{"compound": "SiH3Cl on a free-standing MoS2 monolayer", "system": "coverage 0.72 per nm², intact", "method": "r2SCAN+rVV10", "remark": "not checked against measurements", "adsorption energy (negative if bound) [eV]": -0.26}
{"compound": "atomic N adsorbed on bare anatase TiO2(101)", "system": "coverage 0.86 per nm²", "method": "r2SCAN+rVV10", "remark": "not checked against measurements", "adsorption energy (negative if bound) [eV]": -1.66, "adsorption energy (against half a free N2 molecule) [eV]": 3.14}
{"compound": "Si2H6 adsorbed on Si(100)-(2×1), with one OH and one H on each dimer, and every OH on the same side of the row", "system": "coverage 0.85 per nm², intact", "method": "HSE06-D3//r2SCAN+rVV10", "remark": "not checked against measurements; at best metastable, as a reacted form is lower in r2SCAN+rVV10", "adsorption energy (negative if bound) [eV]": -0.52}
{"compound": "ClF3 adsorbed on α-quartz SiO2(0001) with 9.7 geminal silanols per nm²", "system": "coverage 0.70 per nm², intact", "method": "ωB97M-V//r2SCAN+rVV10", "remark": "the same calculation in r2SCAN+rVV10 missed its lab check", "adsorption energy (negative if bound) [eV]": -0.29}
{"compound": "atomic O adsorbed on bare Nb(110)", "system": "coverage 0.81 per nm²", "method": "RPBE", "remark": "the same calculation in r2SCAN+rVV10 missed its lab check", "adsorption energy (negative if bound) [eV]": -7.38, "adsorption energy (against half a free O2 molecule) [eV]": -4.48}
{"compound": "BF3 on O-precovered Mo(110) (half monolayer, threefold hollows, 2×1 periodicity)", "system": "coverage 0.89 per nm², intact", "method": "r2SCAN+rVV10", "remark": "not checked against measurements", "adsorption energy (negative if bound) [eV]": -0.89}
{"compound": "H2S on an otherwise clean W(110) surface", "system": "coverage 0.88 per nm², intact", "method": "rev-vdW-DF2", "remark": "the same calculation in r2SCAN+rVV10 missed its lab check; at best metastable, as a reacted form is lower in r2SCAN+rVV10", "adsorption energy (negative if bound) [eV]": -1.21}
{"compound": "NH3 on an otherwise clean Ir(111) surface", "system": "coverage 0.98 per nm², intact", "method": "RPBE", "remark": "the same calculation in r2SCAN+rVV10 missed its lab check", "adsorption energy (negative if bound) [eV]": -0.73}
{"compound": "SiH4 adsorbed on bare Ge(111), with adatoms and rest atoms (2×2)", "system": "coverage 0.60 per nm², intact", "method": "rev-vdW-DF2//r2SCAN+rVV10", "remark": "the same calculation in r2SCAN+rVV10 missed its lab check", "adsorption energy (negative if bound) [eV]": -0.25}
{"compound": "Al(CH2CHCH2)(C2H5)2 adsorbed on the Al/Ni termination of NiAl(110)", "method": "optB88-vdW//rev-vdW-DF2", "remark": "the same calculation in rev-vdW-DF2 missed its lab check", "adsorption energy (negative if bound) [eV]": -1.48, "formation energy (against Al(s), CH4(g) and H2(g)) [eV]": 4.46}
{"compound": "atom of chlorine adsorbed on the GaN(10-10) slab with a single OH bound to each uppermost Ga and a single H bound to each uppermost N", "system": "coverage 1.01 per nm²", "method": "rev-vdW-DF2//r2SCAN+rVV10", "remark": "not checked against measurements", "adsorption energy (negative if bound) [eV]": -1.00, "adsorption energy (against half a free Cl2 molecule) [eV]": 0.42}
{"compound": "TiCl4 on amorphous InGaZnO4 with 6.9 OH/nm²", "system": "coverage 0.86 per nm², intact", "method": "RPA@PBEsol//r2SCAN+rVV10", "remark": "not checked against measurements; one small patch, and a learned potential made the glass; the surface is metastable, as it has a lower form; a bond of the surface opens", "adsorption energy (negative if bound) [eV]": -2.03}
{"compound": "Br2 adsorbate on NH2/NH-terminated β-Si3N4(0001) (6.0 NH2 nm⁻², 6.0 NH nm⁻²)", "system": "coverage 0.67 per nm², intact", "method": "r2SCAN+rVV10", "remark": "not checked against measurements", "adsorption energy (negative if bound) [eV]": -0.90}
{"compound": "CH3N(CH3)CH2CHCH2* on Al-terminated θ-CuAl2(001)", "method": "RPBE//rev-vdW-DF2", "remark": "the same calculation in rev-vdW-DF2 missed its lab check", "adsorption energy (negative if bound) [eV]": -0.76, "formation energy (against CH4(g), NH3(g) and H2(g)) [eV]": 5.41}
{"compound": "acetone adsorbed on bare Ru(0001)", "system": "coverage 0.99 per nm², intact", "method": "rev-vdW-DF2", "remark": "the same calculation in r2SCAN+rVV10 missed its lab check", "adsorption energy (negative if bound) [eV]": -1.04}
{"compound": "Al(C2H5)2(EtCp) adsorbed on Al/Co-terminated CoAl(110)", "method": "r2SCAN+rVV10//rev-vdW-DF2", "remark": "the same calculation in rev-vdW-DF2 missed its lab check; the slab's lower magnetic state isn't used", "adsorption energy (negative if bound) [eV]": -3.61, "formation energy (against Al(s), CH4(g) and H2(g)) [eV]": 7.33}
{"compound": "GeBr4/hydroxylated α-Al2O3(0001), bridging OH density 15.3 nm⁻²", "system": "coverage 0.73 per nm², intact", "method": "ωB97M-V//r2SCAN+rVV10", "remark": "not checked against measurements", "adsorption energy (negative if bound) [eV]": -0.59}
{"compound": "GaMe3 adsorbed on bare monoclinic ZrO2(-111)", "system": "coverage 0.75 per nm², intact", "method": "ωB97M-V//r2SCAN+rVV10", "remark": "not checked against measurements", "adsorption energy (negative if bound) [eV]": -1.58}
{"compound": "trifluoroacetylacetone (enol) adsorbed on fluorinated monoclinic HfO2(-111), with 18.3 F per nm²", "system": "coverage 0.76 per nm², intact", "method": "RPBE-D3//r2SCAN+rVV10", "remark": "not checked against measurements; the surface is metastable, as it has a lower form; a bond of the surface opens", "adsorption energy (negative if bound) [eV]": -1.04}
{"compound": "RuCp2 adsorbed on bare In0.5Ga0.5As(110)", "system": "coverage 0.69 per nm², intact", "method": "rev-vdW-DF2//r2SCAN+rVV10", "remark": "the same calculation in r2SCAN+rVV10 missed its lab check; the alloy is an ordered stand-in", "adsorption energy (negative if bound) [eV]": -0.61}
{"compound": "Al(EtCp)(CH3)2 adsorbed on Al-terminated RuAl(100)", "method": "r2SCAN+rVV10//rev-vdW-DF2", "remark": "the same calculation in rev-vdW-DF2 missed its lab check", "adsorption energy (negative if bound) [eV]": -1.74, "formation energy (against Al(s), CH4(g) and H2(g)) [eV]": 7.46}
{"compound": "HN(CH3)2 adsorbed on Co/Si-terminated CoSi(100)", "method": "r2SCAN+rVV10//rev-vdW-DF2", "remark": "the same calculation in rev-vdW-DF2 missed its lab check; the slab's lower magnetic state isn't used", "adsorption energy (negative if bound) [eV]": -1.64, "formation energy (against CH4(g), NH3(g) and H2(g)) [eV]": 0.47}
{"compound": "SiMe3Cl adsorbed on bare NiSi(010), in the setting Pnma, whose b is the shortest axis", "system": "coverage 0.89 per nm², intact", "method": "rev-vdW-DF2", "remark": "not checked against measurements; may include a relaxation of the slab itself; the thin slab distorts; the surface is metastable, as it has a lower form; at best metastable, as a reacted form is lower in r2SCAN+rVV10", "adsorption energy (negative if bound) [eV]": -0.56}
{"compound": "atomic O adsorbed on hydroxylated hexagonal La2O3(0001), with 10.0 OH per nm²", "system": "coverage 0.83 per nm²", "method": "rev-vdW-DF2//r2SCAN+rVV10", "remark": "not checked against measurements; one of several forms of this termination; the surface is metastable, as it has a lower form; a bond of the surface opens", "adsorption energy (negative if bound) [eV]": -1.87, "adsorption energy (against half a free O2 molecule) [eV]": 1.21}
{"compound": "HCl on a fluorinated bixbyite Y2O3(111) slab with 3.1 F in bridging sites per nm²", "system": "coverage 0.52 per nm², intact", "method": "rev-vdW-DF2//r2SCAN+rVV10", "remark": "not checked against measurements; at best metastable, as a reacted form is lower in r2SCAN+rVV10", "adsorption energy (negative if bound) [eV]": -0.35}
{"compound": "adsorbed C2H6 on the silicon-terminated (210) surface of HfSi (indexed with b < c < a)", "method": "RPBE//rev-vdW-DF2", "remark": "the same calculation in rev-vdW-DF2 missed its lab check", "adsorption energy (negative if bound) [eV]": 0.06, "formation energy (against CH4(g) and H2(g)) [eV]": 0.89}
{"compound": "N2H4 on an otherwise clean Pt(111) surface", "system": "coverage 0.94 per nm², intact", "method": "RPBE", "remark": "the same calculation in r2SCAN+rVV10 missed its lab check", "adsorption energy (negative if bound) [eV]": -0.81}
{"compound": "monomeric trimethylaluminum on bare Cu2O(111)", "system": "coverage 0.81 per nm², intact", "method": "RPA+rSE@PBEsol//r2SCAN+rVV10", "remark": "not checked against measurements; counts from the monomer, though the vapour can be largely dimers; at best metastable, as a reacted form is lower in r2SCAN+rVV10", "adsorption energy (negative if bound) [eV]": -2.56}
{"compound": "HF on Si-terminated tetragonal MoSi2(112) with 14.5 preadsorbed F atoms per nm²", "system": "1.24 nm² cell", "method": "r2SCAN+rVV10//rev-vdW-DF2", "remark": "the same calculation in rev-vdW-DF2 missed its lab check on clean surfaces; the surface itself rearranges; an adsorbed state may be short-lived; the layer has a lower arrangement that the search missed; may include a further rebuilding of the surface", "adsorption energy (negative if bound) [eV]": -0.36, "change in adsorption energy from the clean surface (positive if weaker) [eV]": -0.06}
{"compound": "SF6 adsorbed on hydroxylated wurtzite ZnO(10-10), with 3.0 terminal OH, 3.0 bridging OH and 3.0 H2O per nm²", "system": "coverage 0.75 per nm², intact", "method": "HSE06-D3//r2SCAN+rVV10", "remark": "not checked against measurements", "adsorption energy (negative if bound) [eV]": -0.27}
{"compound": "SiH3OH* on Si-terminated Mo3Si(110)", "method": "r2SCAN+rVV10//rev-vdW-DF2", "remark": "the same calculation in rev-vdW-DF2 missed its lab check", "adsorption energy (negative if bound) [eV]": -1.72, "formation energy (against H2O(g), SiH4(g) and H2(g)) [eV]": -2.39}
{"compound": "NH2 adsorbed on bare TiN(100)", "system": "coverage 0.86 per nm², intact", "method": "r2SCAN+rVV10", "remark": "this method missed its lab check", "adsorption energy (negative if bound) [eV]": -2.96}